Simulation summary

We ran PBE+D2 on Al2GaInO6 (P-3m1, trigonal) and found that its average electron effective mass is 0.29 m_e.
When WMo3O12 (Pm) is calculated with DFT (PBEsol), the average electron effective mass is 0.85 m_e.
When Sn2CaSrO6 (P4/mmm, tetragonal) is calculated with DFT (PBE), the average electron effective mass is 0.20 m_e.
We ran PBEsol+D3(BJ) on Ga3In9Se6TeS5 (P31m, trigonal) (-1% biaxial strain in the (0001) plane) and found that its average electron effective mass is 0.11 m_e.